crystal & space group & functional & result \\
\hline
Mn2ZrO6 & C2/m, #12 & r²SCAN+U & hole effective mass at 21° from [101] 3.1 m0; m_h* along b 8.8 m0; hole effective mass at 2° from [10−1] 16 m0 \\
ScNi3 & Pm-3m, #221 & r²SCAN with spin–orbit coupling & nickel orbital moment m_orb for S ∥ a 0.019 Bohr magnetons \\
BiMnGeO5 & C2/c, #15 & HSE06 hybrid DFT & calculated minimum direct band gap 3.05 eV; calculated band gap with SOC 3.02 eV \\
C12H10Cl2N2Zn & P-1 & r²SCAN+rVV10 shifted to the HSE06 gap & calculated E_onset − E_g 0.12 eV; photon energy hν at the 10 per micron onset of direct absorption 3.04 eV; α_direct at λ = 589 nm 0.00 per μm; photovoltaic efficiency limit of a 0.5 μm film from direct optical transitions 4.7 % \\
SrHf4Se8 & R-3m, #166 & r²SCAN+rVV10 & number of 5d electrons per hafnium atom in filled states 2.8; number of 4p electrons per selenium atom in filled states 4.6; occupied Se 4p band centre relative to E_F -4.01 eV \\
Rh3SbTe & Pmc21 & r2SCAN meta-GGA & N(E_F) with SOC 0.51 per eV per atom \\
NiGa2S4 & C2, #5 & r2SCAN meta-GGA & Ga quadrupolar coupling constant C_Q (absolute value) 2.47 MHz; max. NQR freq. (Ga) 1.38 MHz \\
K3ReCl7 & Cm, #8 & r²SCAN+rVV10 & unsigned on-site spin magnetic moment (Re, w/ SOC) 1.76 Bohr magnetons \\
K4NpPu3O8 & R-3m, #166 & r²SCAN+U & local magnetic moment on Np 3.37 Bohr magnetons \\
Rb4NaCe3Se8 & R-3m, #166 & r²SCAN+rVV10 & net magnetization 0.06 Bohr magnetons per atom \\
Pd5PtCu2 & Pbam, #55 & r2SCAN meta-GGA & volume 14.2 Å3/atom \\
Ca6Al7 & R-3m, #166 & r2SCAN meta-GGA & real dielectric function ε_1(633 nm) -7.5; imaginary permittivity ε″ at 633 nm 13 \\
ScPS4 & P-1, #2 & r²SCAN+rVV10 shifted to the HSE06 gap & principal index of refraction at λ = 589 nm with vibration direction 28° from c 2.40; real part of the refractive index at 589 nm with the electric field 24° off the b axis 2.52; index of refraction at 589 nm approximately perpendicular to the bc-plane 2.67 \\
Ca3PuTe4 & P4/mmm & r²SCAN+rVV10 & mean Bader charge on calcium atoms 1.47 e; mean Bader charge on plutonium atoms 1.37 e; mean Bader charge on tellurium atoms -1.44 e \\
CaCoGe2 & Cmcm, #63 & r2SCAN meta-GGA & mean Bader charge on calcium atoms 1.40 e; mean Bader charge on cobalt atoms -0.45 e; mean Bader charge on germanium atoms -0.47 e \\
Sr7Mn4O13 & P21/c & HSE06 hybrid DFT & calculated VBM–CBM gap 3.65 eV \\
chalcopyrite CdSiP2 & - & r2SCAN meta-GGA & number of 4d electrons per cadmium atom in filled states 10; centre of gravity of the occupied Cd 4d states with respect to the top of the valence band -8.27 eV; number of 3p electrons per silicon atom in filled states 2.4; number of 3p electrons per phosphorus atom in filled states 4.1; centre of gravity of the occupied P 3p states with respect to the top of the valence band -2.78 eV \\
BaNd2CoO5 & Immm, #71 & r²SCAN+U & Pugh ratio (K/G) 2.23; longitudinal wave speed c_L 5.47 km/s; transverse sound velocity 2.90 km/s; mean acoustic wave velocity 3.24 km/s; T_D 391 K; κ_min 1.0 W m-1 K-1 \\
C10H11BrO & P21, #4 & r²SCAN+rVV10 & energy spacing of the two uppermost valence bands 0.00 eV \\
Ba4Te2I3 & P-3m1, #164 & r²SCAN+rVV10 & volume 45.2 Å3/atom \\
ScNiIn2 & I4/mmm, #139 & r2SCAN meta-GGA & principal component of the electric field gradient at the scandium site 0.56 ×10²¹ V/m²; EFG asymmetry (Sc) 0.00; Sc quadrupolar coupling constant C_Q (absolute value) 2.97 MHz; max. NQR freq. (Sc) 0.637 MHz; principal component of the electric field gradient at the nickel site 0.22 ×10²¹ V/m²; EFG asymmetry (Ni) 0.00 \\
FeCoPd4 & C2/m, #12 & r2SCAN meta-GGA & local magnetic moment on Fe 3.44 Bohr magnetons; local magnetic moment on Co 2.25 Bohr magnetons \\
C2H16N2Na4O16P4Zn & P-1, #2 & r²SCAN+rVV10 & 11 component of the elastic stiffness tensor in Voigt notation 103 GPa; 12 component of the elastic stiffness tensor in Voigt notation 18.7 GPa; 13 component of the elastic stiffness tensor in Voigt notation 36.3 GPa; 22 component of the elastic stiffness tensor in Voigt notation 98.0 GPa; 23 component of the elastic stiffness tensor in Voigt notation 18.1 GPa; 33 component of the elastic stiffness tensor in Voigt notation 92.1 GPa \\
Mg4Cu3Ag & P4/mmm, #123 & r2SCAN meta-GGA & imaginary dielectric function ε_2 (interband only) at 0.5 eV 19; imaginary dielectric function ε_2 (interband only) at 0.75 eV 23; imaginary dielectric function ε_2 (interband only) at 1 eV 14; imaginary dielectric function ε_2 (interband only) at 1.25 eV 12; imaginary dielectric function ε_2 (interband only) at 1.5 eV 15; imaginary dielectric function ε_2 (interband only) at 2 eV 22 \\